Simulation summary

At the r²SCAN level, TiNi3 (Pmmn) (at 10 GPa) (remark: doubtful: the average over energy may be far from the value at the Fermi level itself, and can even change the other way) shows a density of states N(E) averaged over approximately EF ± 0.2 eV of 0.431 states/eV per atom.
According to r²SCAN, AlB2-type B2Nb (biaxial ε∥ = +3.6%, (10-10) plane) has a density of states N(E) averaged over approximately EF ± 0.2 eV of 0.374 states/eV per atom, a mean Fermi velocity ⟨vF⟩ of 7.792 10⁵ m/s, a strain energy per atom of 43.65 meV per atom and a mean in-plane stress (negative in compression) of 19.90 GPa.
According to vdW-DF-cx, SrCoCuZn (R3m) (on the lattice of SrPdCuZn) has a density of states N(E) averaged over approximately EF ± 0.2 eV of 0.981 states/eV per atom, a mean Fermi velocity ⟨vF⟩ of 2.401 10⁵ m/s, a near-EF spin polarization of -40.03 % and a highest spin moment of any atom of 0.668 μB.
According to optB88-vdW, CuPdTi4 (Cmmm, no. 65) has a density of states N(E) averaged over approximately EF ± 0.2 eV of 0.612 states/eV per atom.
At the SOGGA level, simple hexagonal Ge shows a density of states N(E) averaged over approximately EF ± 0.2 eV of 0.397 states/eV per atom and a mean Fermi velocity ⟨vF⟩ of 15.38 10⁵ m/s.
At the WC level, CuInSn (P4mm, no. 99) shows a density of states N(E) averaged over approximately EF ± 0.2 eV of 0.414 states/eV per atom.
According to r²SCAN, BaPd2Si2 (P4/nmm, no. 129) has a density of states N(E) averaged over approximately EF ± 0.2 eV of 0.466 states/eV per atom, a VRH shear modulus G of 25.87 GPa, a Young's modulus E in the Hill approximation of 64.89 GPa, a stiffness matrix element C11 of 124.6 GPa, a stiffness matrix element C12 of 21.90 GPa and a stiffness matrix element C13 of 31.07 GPa.
At the optB88-vdW level, CTaTi2 (P63/mmc, no. 194) shows a density of states N(E) averaged over approximately EF ± 0.2 eV of 0.954 states/eV per atom.
At the SOGGA level, Ge4NiPd2Pt (Pm, no. 6) (uniaxially strained by +3% along [001]) shows a density of states N(E) averaged over approximately EF ± 0.2 eV of 0.307 states/eV per atom, a strain energy per atom of 4.983 meV per atom and a stress along the uniaxial loading direction (positive for tension) of 3.620 GPa.
At the PBEsol level, ScNi4Zn (F-43m) shows a density of states N(E) averaged over approximately EF ± 0.2 eV of 0.622 states/eV per atom.
According to AM05, AuPPt5 (P4/mmm, no. 123) has a density of states N(E) averaged over approximately EF ± 0.2 eV of 0.687 states/eV per atom.
According to r2SCAN+SOC, TaMoRh8 (Cmmm) has a density of states N(E) averaged over approximately EF ± 0.2 eV of 1.041 states/eV per atom.
According to PBEsol, IrPt5Cu4 (P4/mmm) has a density of states N(E) averaged over approximately EF ± 0.2 eV of 1.050 states/eV per atom, a VRH shear modulus G of 82.12 GPa, a Young's modulus E in the Hill approximation of 221.4 GPa, a stiffness matrix element C11 of 382.8 GPa, a stiffness matrix element C12 of 170.2 GPa and a stiffness matrix element C13 of 207.2 GPa.
At the r²SCAN level, Cr4Mo3 (C2/m) (on the lattice of Ti4Mo3) shows a density of states N(E) averaged over approximately EF ± 0.2 eV of 0.798 states/eV per atom.
At the r²SCAN level, CuMo8 (I4/mmm, no. 139) (in the TiMo8 lattice) shows a density of states N(E) averaged over approximately EF ± 0.2 eV of 0.753 states/eV per atom, a VRH shear modulus G of 76.91 GPa, a Young's modulus E in the Hill approximation of 207.2 GPa, a stiffness matrix element C11 of 320.6 GPa, a stiffness matrix element C12 of 187.2 GPa and a stiffness matrix element C13 of 154.5 GPa.
At the WC level, BaCu2P2Sn (P-3m1, no. 164) shows a density of states N(E) averaged over approximately EF ± 0.2 eV of 0.281 states/eV per atom.
According to LDA, Mo2Ta2W3 (R-3m, no. 166) (biaxial ε∥ = +2%, (0001) plane) has a density of states N(E) averaged over approximately EF ± 0.2 eV of 0.423 states/eV per atom, a strain energy per atom of 16.59 meV per atom and a mean in-plane stress (negative in compression) of 8.551 GPa.
According to r²SCAN, GeMo2Ru2Si3 (P4mm, no. 99) (in the Co2Mo2Si3Ge lattice) (remark: doubtful) has a density of states N(E) averaged over approximately EF ± 0.2 eV of 0.561 states/eV per atom.
At the SG4 level, Y2Pt6Al (C2/m) shows a density of states N(E) averaged over approximately EF ± 0.2 eV of 0.447 states/eV per atom.
According to r²SCAN, L12 InPt3 (Pm-3m, no. 221) (uniaxially strained by -0.8% along [110]) has a density of states N(E) averaged over approximately EF ± 0.2 eV of 0.718 states/eV per atom, a mean Fermi velocity ⟨vF⟩ of 4.182 10⁵ m/s, a strain energy per atom of 0.676 meV per atom and a stress along the uniaxial loading direction (positive for tension) of -1.740 GPa.
At the r2SCAN+rVV10 level, Al6CaIr2Sr (Amm2, no. 38) shows a density of states N(E) averaged over approximately EF ± 0.2 eV of 0.491 states/eV per atom.
According to PBEsol, CaF6Tc (R-3, no. 148) (-3% (0001) biaxial strain, out-of-plane dimension fixed) (remark: doubtful: the average over energy may be far from the value at the Fermi level itself, and can even change the other way) has a density of states N(E) averaged over approximately EF ± 0.2 eV of 1.945 states/eV per atom.
According to PBEsol, CoIr2W (Amm2, no. 38) has a density of states N(E) averaged over approximately EF ± 0.2 eV of 0.667 states/eV per atom, a near-EF spin polarization of 2.46 %, a VRH shear modulus G of 184.3 GPa, a Young's modulus E in the Hill approximation of 470.5 GPa, a highest spin moment of any atom of 0.536 μB and an isotropic Poisson ratio (VRH) of 0.276.
At the r²SCAN level, GeSn (P63mc, no. 186) shows a density of states N(E) averaged over approximately EF ± 0.2 eV of 0.019 states/eV per atom and a structural energy difference relative to the Amm2 form of -235.5 meV per atom.
According to HSE06, Cd6FNSi2 (Fm-3m, no. 225) (in the Ca6Si2NF lattice) has a density of states N(E) averaged over approximately EF ± 0.2 eV of 0.290 states/eV per atom.
At the r²SCAN level, HgTa8 (I4/mmm, no. 139) (uniaxially strained by +0.8% along [110]) shows a density of states N(E) averaged over approximately EF ± 0.2 eV of 0.763 states/eV per atom, a strain energy per atom of 0.754 meV per atom and a stress along the uniaxial loading direction (positive for tension) of 1.602 GPa.
At the PBEsol+SOC level, AgF6KNaRb (F-43m, no. 216) shows a density of states N(E) averaged over approximately EF ± 0.2 eV of 0.897 states/eV per atom.
At the PBEsol level, GdNi5 (P6/mmm, no. 191) shows a density of states N(E) averaged over approximately EF ± 0.2 eV of 1.114 states/eV per atom, a near-EF spin polarization of -13.29 % and a highest spin moment of any atom of 6.755 μB.
At the MS1 level, trigonal BaSi2 (P-3m1) (+1.5% biaxial strain in the (11-20) plane, other dimensions held) shows a density of states N(E) averaged over approximately EF ± 0.2 eV of 0.196 states/eV per atom, a mean Fermi velocity ⟨vF⟩ of 5.519 10⁵ m/s, a strain energy per atom of 4.151 meV per atom and a mean in-plane stress (negative in compression) of 1.821 GPa.
According to r2SCAN+rVV10, FeSi (Pm-3m, no. 221) (biaxial ε∥ = +1.5%, (111) plane) (remark: doubtful: the k-mesh, or the interpolation on it, may be too coarse) has a density of states N(E) averaged over approximately EF ± 0.2 eV of 0.262 states/eV per atom and a mean Fermi velocity ⟨vF⟩ of 1.460 10⁵ m/s.
At the HSEsol level, YIn4 (P21/m) shows a density of states N(E) averaged over approximately EF ± 0.2 eV of 0.349 states/eV per atom.
At the HSE06 level, NbS (P-6m2) (+1.5% uniaxial strain along [1-100]) shows a density of states N(E) averaged over approximately EF ± 0.2 eV of 0.513 states/eV per atom, a mean Fermi velocity ⟨vF⟩ of 6.768 10⁵ m/s, a strain energy per atom of 2.491 meV per atom and a stress along the uniaxial loading direction (positive for tension) of 3.527 GPa.